Simulation summary

With r2SCAN+D4, we obtain for the (110) surface plane of monoclinic C6O3N6 (space group P2_1, No. 4) a surface energy γ of 0.15 J/m2.
With DFT (r2SCAN), we obtain for the (0001) surface of Ti2GeC MAX phase (space group P63/mmc) a surface energy γ of 2.63 J/m2.
Calculations on the (10-10) surface of Ti3Te4 (space group P63/m) with DFT (r2SCAN) yield a surface energy γ of 0.44 J/m2.
With DFT (r2SCAN), we obtain for the (010) surface plane of orthorhombic Ti2Sn3 (space group Cmce, No. 64) a surface energy γ of 1.15 J/m2.
With DFT (r2SCAN), we obtain for the (010) surface of CsLuCdTe3 (space group Cmcm) (remark: may be polar) a surface energy γ of 0.54 J/m2.
Calculations on the (301) surface plane of tetragonal IrAu8 (space group I4/mmm, No. 139) with DFT (r2SCAN) yield a surface energy γ of 1.00 J/m2.
Calculations on the (001) surface plane of monoclinic CsGa2 (space group P2_1/m, No. 11) with r2SCAN+rVV10 yield a surface energy γ of 0.10 J/m2.
With DFT (r2SCAN), we obtain for the (001) surface plane of orthorhombic TiPdSi (space group Pnma, No. 62) a surface energy γ of 2.24 J/m2.
With r2SCAN+rVV10, we obtain for the (011) surface plane of orthorhombic Si2(CN2)N2 (space group Aea2, No. 41) (remark: may be polar) a surface energy γ of 1.94 J/m2.
Calculations on the (102) surface of MnNiAl2 (space group P4/mmm) with DFT (r2SCAN) yield a surface energy γ of 1.66 J/m2.
With DFT (r2SCAN), we obtain for the (100) surface of half-Heusler TiPdSn (space group F-43m) a surface energy γ of 1.69 J/m2.
With DFT (r2SCAN), we obtain for the (010) surface plane of π-gadolinium orthoborate (space group C2/c, No. 15) a surface energy γ of 0.86 J/m2.